{"formula": "Al3Sn(BO3)4", "sg": "R32", "xc": "r²SCAN and HSE06", "strongest infrared line [cm-1]": 1260, "strongest infrared line's intensity [km/mol]": 4952, "total infrared intensity [km/mol]": 19509, "highest polar longitudinal frequency [cm-1]": 1422}
{"formula": "BaAu2SnSeS3", "sg": "P1", "xc": "r²SCAN+rVV10 and r²SCAN", "strongest infrared line [cm-1]": 307, "strongest infrared line's intensity [km/mol]": 233, "total infrared intensity [km/mol]": 1374, "highest polar longitudinal frequency [cm-1]": 348}
{"formula": "Ca4Al6CrO16", "sg": "I-4", "xc": "r²SCAN", "strongest infrared line [cm-1]": 850, "strongest infrared line's intensity [km/mol]": 3273, "total infrared intensity [km/mol]": 16385, "highest polar longitudinal frequency [cm-1]": 986}
{"formula": "PbPdF4", "sg": "I4/mcm", "xc": "r²SCAN", "strongest infrared line [cm-1]": 456, "strongest infrared line's intensity [km/mol]": 555, "total infrared intensity [km/mol]": 1614, "highest polar longitudinal frequency [cm-1]": 543}
{"formula": "Ba2TaMoO6", "sg": "Fm-3m", "xc": "r²SCAN+U and HSE06", "strongest infrared line [cm-1]": 534, "strongest infrared line's intensity [km/mol]": 5693, "total infrared intensity [km/mol]": 12337, "highest polar longitudinal frequency [cm-1]": 700}
{"formula": "Bi2RuO6", "sg": "C2/m", "xc": "r²SCAN and PBEsol+U", "strongest infrared line [cm-1]": 587, "strongest infrared line's intensity [km/mol]": 4464, "total infrared intensity [km/mol]": 17614, "highest polar longitudinal frequency [cm-1]": 823}
{"formula": "Ba2SiSe4", "sg": "P21/m", "xc": "r²SCAN+rVV10 and r²SCAN", "strongest infrared line [cm-1]": 418, "strongest infrared line's intensity [km/mol]": 344, "total infrared intensity [km/mol]": 1495, "highest polar longitudinal frequency [cm-1]": 451}
{"formula": "TlHgAsS3", "sg": "Cmce", "xc": "r²SCAN+rVV10 and r²SCAN", "strongest infrared line [cm-1]": 312, "strongest infrared line's intensity [km/mol]": 298, "total infrared intensity [km/mol]": 1795, "highest polar longitudinal frequency [cm-1]": 383}
{"formula": "Y5AgS8", "sg": "I-4", "xc": "r²SCAN", "strongest infrared line [cm-1]": 226, "strongest infrared line's intensity [km/mol]": 1902, "total infrared intensity [km/mol]": 8001, "highest polar longitudinal frequency [cm-1]": 332}
{"formula": "BaSm2PdO5", "sg": "P4/mbm", "xc": "r²SCAN", "strongest infrared line [cm-1]": 591, "strongest infrared line's intensity [km/mol]": 1455, "total infrared intensity [km/mol]": 7084, "highest polar longitudinal frequency [cm-1]": 696}
{"formula": "Sb2TeSe2", "sg": "R-3m", "xc": "r²SCAN+rVV10 and r²SCAN", "strongest infrared line [cm-1]": 49, "strongest infrared line's intensity [km/mol]": 4440, "total infrared intensity [km/mol]": 4795, "highest polar longitudinal frequency [cm-1]": 185}
{"formula": "Ag2Ga2TeS3", "sg": "C2", "xc": "r²SCAN", "strongest infrared line [cm-1]": 304, "strongest infrared line's intensity [km/mol]": 455, "total infrared intensity [km/mol]": 2142, "highest polar longitudinal frequency [cm-1]": 371}
{"formula": "TaRhSn", "sg": "F-43m", "xc": "r²SCAN", "strongest infrared line [cm-1]": 223, "strongest infrared line's intensity [km/mol]": 1051, "total infrared intensity [km/mol]": 1254, "highest polar longitudinal frequency [cm-1]": 260}
{"formula": "AuInS2", "sg": "R-3m", "xc": "r²SCAN", "strongest infrared line [cm-1]": 232, "strongest infrared line's intensity [km/mol]": 647, "total infrared intensity [km/mol]": 928, "highest polar longitudinal frequency [cm-1]": 391}
{"formula": "GaTaO4", "sg": "C2/m", "xc": "r²SCAN", "strongest infrared line [cm-1]": 490, "strongest infrared line's intensity [km/mol]": 1293, "total infrared intensity [km/mol]": 6490, "highest polar longitudinal frequency [cm-1]": 1029}
{"formula": "Cs3B6H12Se4Br", "sg": "P63mc", "xc": "r²SCAN", "strongest infrared line [cm-1]": 1049, "strongest infrared line's intensity [km/mol]": 1350, "total infrared intensity [km/mol]": 6913, "highest polar longitudinal frequency [cm-1]": 2550}